DFT results

Ge2 Si3 Sn1 (P3m1) was studied in PET-OMat-S (machine-learned potential), where its V/N equals 23.8 Å³/atom.
Within DFT (PBE), a neutral Al-on-As antisite (site 2 of 2) in Al4SbAs3 (P-42m) (under +1.5% of biaxial strain in the (001) plane, 64-atom cell) is found to have a highest spin magnetic moment among all atomic sites of 0.658 μ_B.